Computed values

| Formula | Case | Functional | Remark | Result |
|---|---|---|---|---|
| substitutional fluorine impurity (F_O) in amorphous Ga2O3 | at an O site originally bonded to Ga at 1.82 Å, Ga at 1.84 Å, Ga at 1.89 Å | HSE | a learned potential made the glass; not checked against measurements; one site in one model; the ion has left its site, so it's more like an interstitial near a neutral vacancy | transition level below conduction band (+1/-1) 0.01 eV |
| polar orthorhombic (Pca21) Hf0.5Zr0.5O2 with Mg on 6.25% of the cation sites and compensating vacancies on 3.12% of the O sites | stress-free, one quasi-random Hf15Zr15Mg2O62 cell | GGA-PBEsol | not checked against measurements | lattice constant a 5.214 Å; lattice constant b 5.040 Å; lattice constant c 5.072 Å |
| bare α-Al2O3(0001) | recoil ejection of O from the surface, kick along the outward normal to the O atom, which has 3 O-Al bonds to the surface and lies 0.14 Å below the highest atom, 1.37 nm² cell at 0 K | r²SCAN | on a coarse k-mesh that may miss the band edges | computed band gap of the slab (before the kick) 5.41 eV |
| CCHCHC on W(110) | - | rev-vdW-DF2 | - | shortest bond from adsorbate C to surface W 2.03 Å; longest C-C bond length within the adsorbate 1.45 Å; longest C-H bond length within the adsorbate 1.10 Å |